Crystal	Symmetry	Case	Functional	Remark	CBM depth below vacuum [eV]
CaLaAsSe(11-20)	R3m	6.4 Å thick film	DFT (PBEsol)	-	3.22
ordered AlP0.4As0.4Sb0.2(010)	Cm	6.0 Å thick film	BEEF-vdW	-	5.16
LiO2Cl	P42/ncm	two-dimensional crystal, 2L	HSE12s	-	1.09
SrZnBiH(11-20)	P3m1	13.5 Å thick film	DFT-LDA	-	3.35
BaPb2C2O6F2	R-3m	two-dimensional crystal, 2L	rVV10	-	1.58
In3AsS3(010)	Cm	8.1 Å thick film	r2SCAN+rVV10	-	4.31
HRhS2	Pmn21	sheet, 1 layer	TM	-	4.65
sodium tin tribromide	-	chlorine on the bromine site (Cl_Br) (next to 3 Na and 3 Sn) in a sheet, 1-in-12 replacement	r2SCAN meta-GGA	-	3.83
Hf2TiSnS8	C2/m	two-dimensional crystal, 2L	MVS	-	5.94
InSbSe2(10-10)	R-3m	12.0 Å thick film	TASK	-	3.76
ZnVO3	P-1	(001) surface, 5.0 Å film	vdW-DF-C09	-	4.16
Pb4CdS3Se2(11-20)	R3m	4.2 Å thick film	DFT-LDA	-	3.54
ordered CdS0.2Se0.6Te0.2(11-20)	R3m	6.5 Å thick film	r2SCAN meta-GGA	-	3.93
PbFCl-type NdSF(001)	-	6.8 Å thick film	r2SCAN meta-GGA	-	5.42
KNaPH(11-20)	P3m1	12.4 Å thick film	DFT-LDA	-	2.04
Sb6STe8	-	neutral tellurium monovacancy (V_Te) (site 2 of 3) in a sheet, simulation box of 30 atoms	r2SCAN+D3(BJ)	doubtful	4.37
C2N2H5Cl	Cmc21	sheet, 2 layers	TASK	doubtful	2.59
In2AlP3(010)	Cm	18.3 Å thick film	DFT (PBEsol)	-	4.32
K2HgCl4	C2/m	(010) surface, 6.2 Å film	WC	-	3.36
Cs2SiH2F4	C2/m	(010) surface, 11.8 Å film	optB88-vdW	-	1.08
ordered Ga0.5Al0.5P0.25Sb0.75(010)	Cm	6.3 Å thick film	HSE06 hybrid DFT	-	4.71
ordered WSSe0.5Te0.5	Cm	two-dimensional crystal, 1L	rev-vdW-DF2	doubtful	4.17
KCdBiCl6(11-20)	P312	3.5 Å thick film	HSE12s	-	4.02
In2PBi(110)	I-42d	8.9 Å thick film	DFT (PBEsol)	-	3.93
Ge2Si(001)	C2	film thickness: 12.1 Å, termination: H	DFT-LDA	-	3.45
Ag2GeSTe2(100)	Cmc21	13.0 Å thick film	DFT (PBEsol)	-	4.50
Bi2STeI2	-	two-dimensional crystal	HISS	doubtful	4.70
Ba2Y2O5(010)	C2/m	4.3 Å thick film	DFT-LDA	-	0.47
Mg2ZnO3(110)	Cmc21	9.8 Å thick film	HLE17	-	3.55
BaTeS3(001)	Pnma	11.0 Å thick film	r2SCAN meta-GGA	-	2.80
Cu2HfS2Se(001)	C2/m	6.6 Å thick film	HSE06 hybrid DFT	-	3.42
lithium superoxide(001)	Pbca	11.0 Å thick film	HSE06 hybrid DFT	-	3.85